DFT results

Fr3H2I [P-3m1] / r2SCAN+rVV10 shifted to the HSE06 gap / refractive index at long wavelengths: 1.78 / electronic permittivity: 3.16 / refractive index at 589 nm: 1.84 / birefringence at long wavelengths: 0.024 / birefringence at 589 nm: 0.030 / Abbe number: 17
Fr1 O1 Tl1 [C2/m] / r2SCAN+rVV10 shifted to the HSE06 gap / refractive index at long wavelengths: 2.26 / electronic permittivity: 5.09 / refractive index at 589 nm: 2.46 / birefringence at long wavelengths: 0.043 / birefringence at 589 nm: 0.062 / onset of direct absorption at 1 per μm: 2.33 eV
F7 Rh1 Y1 [P2_1/c] / r2SCAN shifted to the HSE06 gap / refractive index at long wavelengths: 1.69 / electronic permittivity: 2.86 / refractive index at 589 nm: 1.84 / birefringence at long wavelengths: 0.096 / birefringence at 589 nm: 0.266 / onset of direct absorption at 1 per μm: 2.35 eV
Np1 Rb3 Sc2 Te6 [C2/m] / r2SCAN+rVV10 shifted to the HSE06 gap / refractive index at long wavelengths: 2.57 / electronic permittivity: 6.58 / refractive index at 589 nm: 3.14 / birefringence at long wavelengths: 0.280 / birefringence at 589 nm: 0.829 / onset of direct absorption at 1 per μm: 1.89 eV
C6H6O4 [P2_1/m] / r2SCAN+rVV10 shifted to the HSE06 gap / refractive index at long wavelengths: 1.64 / electronic permittivity: 2.70 / refractive index at 589 nm: 1.66 / birefringence at long wavelengths: 0.246 / birefringence at 589 nm: 0.261 / Abbe number: 54
Rb2PtH6 [Fm-3m] / r2SCAN shifted to the HSE06 gap / refractive index at long wavelengths: 1.71 / electronic permittivity: 2.92 / refractive index at 589 nm: 1.75 / Abbe number: 27 / onset of direct absorption at 1 per μm: 5.09 eV / calculated onset above band gap: 0.01 eV
Ga1 In1 Mo2 O8 [P-3m1] / r2SCAN+U shifted to the HSE06 gap / refractive index at long wavelengths: 2.02 / electronic permittivity: 4.06 / refractive index at 589 nm: 2.08 / birefringence at long wavelengths: 0.013 / birefringence at 589 nm: 0.004 / Abbe number: 20
AlSiTe3 [P-31m] / r2SCAN+rVV10 shifted to the HSE06 gap / refractive index at long wavelengths: 3.14 / electronic permittivity: 9.83 / refractive index at 589 nm: 3.82 / birefringence at long wavelengths: 0.529 / birefringence at 589 nm: 0.828 / onset of direct absorption at 1 per μm: 2.09 eV
Sr2YbMoO6 [P21/c] / r2SCAN+U shifted to the HSE06 gap / refractive index at long wavelengths: 2.47 / electronic permittivity: 6.10 / refractive index at 589 nm: 1.93 / birefringence at long wavelengths: 0.229 / birefringence at 589 nm: 0.400 / onset of direct absorption at 1 per μm: 1.35 eV
Cs3 K1 O6 Te2 [P-3m1] / r2SCAN+rVV10 shifted to the HSE06 gap / refractive index at long wavelengths: 1.75 / electronic permittivity: 3.06 / refractive index at 589 nm: 1.78 / birefringence at long wavelengths: 0.071 / birefringence at 589 nm: 0.081 / Abbe number: 30
Bi2 Sr2 Zn1 [Pbcm] / r2SCAN shifted to the HSE06 gap + SOC / refractive index at long wavelengths: 4.01 / electronic permittivity: 16.1 / refractive index at 589 nm: 3.98 / birefringence at long wavelengths: 1.004 / birefringence at 589 nm: 0.586 / onset of direct absorption at 1 per μm: 0.28 eV
AuInI4 [I-4] / r2SCAN shifted to the HSE06 gap + SOC / refractive index at long wavelengths: 2.29 / electronic permittivity: 5.25 / refractive index at 589 nm: 2.56 / birefringence at long wavelengths: 0.001 / birefringence at 589 nm: 0.036 / onset of direct absorption at 1 per μm: 2.16 eV
NaUCl6 [C2/m] / r2SCAN+rVV10 shifted to the HSE06 gap / refractive index at long wavelengths: 1.77 / electronic permittivity: 3.13 / refractive index at 589 nm: 1.81 / birefringence at long wavelengths: 0.012 / birefringence at 589 nm: 0.012 / Abbe number: 28
RbCoVSe3 [P21/m] / r2SCAN shifted to the HSE06 gap / refractive index at long wavelengths: 3.05 / electronic permittivity: 9.32 / refractive index at 589 nm: 2.98 / birefringence at long wavelengths: 1.020 / birefringence at 589 nm: 1.365 / onset of direct absorption at 1 per μm: 1.13 eV
Br2 F3 Pu2 [C2/m] / r2SCAN shifted to the HSE06 gap / refractive index at long wavelengths: 2.18 / electronic permittivity: 4.74 / refractive index at 589 nm: 2.16 / birefringence at long wavelengths: 0.602 / birefringence at 589 nm: 0.650 / onset of direct absorption at 1 per μm: 1.61 eV
RbBeCl3 [Cmc21] / r2SCAN+rVV10 shifted to the HSE06 gap / refractive index at long wavelengths: 1.65 / electronic permittivity: 2.71 / refractive index at 589 nm: 1.66 / birefringence at long wavelengths: 0.015 / birefringence at 589 nm: 0.016 / Abbe number: 56